Simulation summary

With PBE0-D3(BJ) on r²SCAN+rVV10 geometries, we obtain for the reaction Si-CH3 + HF → Si-F + CH4 of one molecule with one Si-CH3 bond in low-k organosilicate glass (SiCOH) with a 2:3 CH3:Si ratio (Si27C18O45H54 supercell) (site selected as typical, Si–C distance 1.83 Å, first shell of 3 O and 1 C for the attacked Si, 3 H and 1 Si for the leaving C, Si–C–neighbor angles 110°, 110°, 113°) (remark: not checked against measurements; the glass is a bond-switching model) an energy of the pre-reaction complex relative to the gas-phase molecule and the bare glass of -0.43 eV.

With rev-vdW-DF2 on r²SCAN+rVV10 geometries, we obtain for the reaction Si-CH3 + NH3 → Si-NH2 + CH4 of one molecule with one Si-CH3 bond in Si22C22O33H66 model of organosilicate glass (SiCOH) with a methyl-to-silicon ratio of 1 (attack at the Si of one SiO3C1 unit, 1.84 Å bond picked for low final-state energy, leaving C attached to 3 H and 1 Si at 110°, 112° and 112° to this bond) (remark: not checked against measurements; the glass is a bond-switching model) an energy of the pre-reaction complex relative to the gas-phase molecule and the bare glass of -0.22 eV.

Calculations on the reaction Si-N + HF → Si-F + H-N of one molecule with one Si-N bond in hydrogenated amorphous silicon nitride (a-SiN:H, 20 at.% H, Si44N62H26 supercell) (at one representative 1.76 Å Si–N bond, attacked Si coordinated by 4 N, leaving N by 1 H and 2 Si at 103° and 121° to that bond) with r²SCAN on r²SCAN+rVV10 geometries (remark: not checked against measurements; the glass is a bond-switching model) yield an energy of the pre-reaction complex relative to the gas-phase molecule and the bare glass of 0.01 eV.

With r²SCAN+rVV10, we obtain for the reaction Si-O + NH3 → Si-NH2 + H-O of one molecule with one Si-O bond in SiO2 (amorphous, Si:OH = 6:1, model formula Si36O75H6) (single 1.63 Å bond picked for low TS energy, attacked Si 4-fold coordinated by O, leaving O 2-fold coordinated by Si, bond angle at that O 138°) (remark: not checked against measurements; the glass is a bond-switching model) an energy of the pre-reaction complex relative to the gas-phase molecule and the bare glass of -0.54 eV.

Calculations on the reaction Si-H + HF → Si-F + H2 of one molecule with one Si-H bond in a-SiCN:H with 21 at.% H (modeled as Si46N32C26H28) (at one 1.49 Å bond picked as typical, with the attacked Si bonded to H at 1.49, N at 1.81, C at 1.94 and C at 2.13 Å, and the leaving H to 1 Si) with r²SCAN on r²SCAN+rVV10 geometries (remark: not checked against measurements; the glass is a bond-switching model; this glass's gap and easiest reactions may be those of defects) yield an energy of the pre-reaction complex relative to the gas-phase molecule and the bare glass of -0.90 eV.

With r²SCAN+rVV10, we obtain for the reaction P-O + HF → P-F + H-O of one molecule with one P-O bond in P-doped amorphous SiO2 (PSG) with eight Si atoms for every P atom (simulation cell Si32P4O74) (local environment of one typical 1.57 Å bond: 4 O around the attacked P, 1 P and 1 Si around the departing O, with a 132° bond angle at the latter) (remark: not checked against measurements; the glass is a bond-switching model) an energy of the pre-reaction complex relative to the gas-phase molecule and the bare glass of -0.38 eV.

With r²SCAN on r²SCAN+rVV10 geometries, we obtain for the reaction Hf-O + H2O → Hf-OH + H-O of one molecule with one Hf-O bond in amorphous HfO2 (at one 2.48 Å bond picked as typical, with the attacked Hf bonded to 7 O, and the leaving O to 3 Hf at angles of 96° and 138° to the bond) (remark: not checked against measurements; a learned potential made the glass; other bonds change too; the search is unsure in glasses with a metal; includes a lasting rearrangement of the glass) an energy of the pre-reaction complex relative to the gas-phase molecule and the bare glass of 3.02 eV.

Calculations on the reaction Si-CH3 + HCl → Si-Cl + CH4 of one molecule with one Si-CH3 bond in organosilicate glass (SiCOH) with one methyl group to three Si (modelled as Si30C10O55H30) (at one 1.84 Å bond picked for a low product, with the attacked Si bonded to 3 O and 1 C, and the leaving C to 3 H and 1 Si at angles of 111°, 111° and 111° to the bond) with PBE0-D3(BJ) on r²SCAN+rVV10 geometries (remark: not checked against measurements; the glass is a bond-switching model) yield an energy of the pre-reaction complex relative to the gas-phase molecule and the bare glass of -0.42 eV.

Calculations on the reaction Si-O + H2 → Si-H + H-O of one molecule with one Si-O bond in organosilicate glass (SiCOH) with CH2 as a quarter of its bridges (modelled as Si32C16O48H32) (at one 1.62 Å bond picked for a low product, with the attacked Si bonded to 4 O, and the leaving O to 2 Si at an angle of 162° to the bond) with rev-vdW-DF2 on r²SCAN+rVV10 geometries (remark: not checked against measurements; the glass is a bond-switching model) yield an energy of the pre-reaction complex relative to the gas-phase molecule and the bare glass of -0.07 eV.

Calculations on the reaction Si-Si + H2 → Si-H + H-Si of one molecule with one Si-Si bond in hydrogenated amorphous silicon carbide (a-SiC:H, 42 at.% H, Si40C44H60 cell) (at one 2.49 Å bond picked for a low product, with the attacked Si bonded to 3 C and 1 Si, and the leaving Si to 1 H, 2 C and 1 Si at angles of 96°, 107° and 119° to the bond) with r²SCAN+rVV10 (remark: not checked against measurements; the glass is a bond-switching model) yield an energy of the pre-reaction complex relative to the gas-phase molecule and the bare glass of 1.15 eV.

With PBE0-D3(BJ) on r²SCAN+rVV10 geometries, we obtain for the reaction Si-C + NH3 → Si-NH2 + H-C of one molecule with one Si-C bond in a-SiOCN containing 11 at.% H (Si40O40N18C10H14 cell) (one representative bond, r = 1.86 Å, attacked atom Si (neighbors O ×2, N ×1, C ×1), leaving atom C (neighbors H ×2, Si ×2, angles to the bond 109°/110°/112°)) (remark: not checked against measurements; the glass is a bond-switching model) an energy of the pre-reaction complex relative to the gas-phase molecule and the bare glass of -0.59 eV.

Calculations on the reaction P-O + H2O → P-OH + H-O of one molecule with one P-O bond in borophosphosilicate glass with three B and two P to 14 Si (modelled as Si28B6P4O75) (at one 1.58 Å bond picked for a low transition state, with the attacked P bonded to 4 O, and the leaving O to 1 P and 1 Si at an angle of 131° to the bond) with rev-vdW-DF2 on r²SCAN+rVV10 geometries (remark: not checked against measurements; the glass is a bond-switching model; other bonds change too) yield an energy of the pre-reaction complex relative to the gas-phase molecule and the bare glass of -0.41 eV.